[r²SCAN] fergusonite lanthanum niobate (space group C2/c): formation energy from the elements = -3.4 eV per atom
[PBEsol] orthorhombic copper germanide: formation energy from the elements = 0.0 eV per atom
[r²SCAN] orthorhombic ordered SnAs1.5P0.5 (space group Imm2): formation energy from the elements = 0.0 eV per atom
[optB86b-vdW] Pd2Pt (space group C2/m): formation energy from the elements = 0.0 eV per atom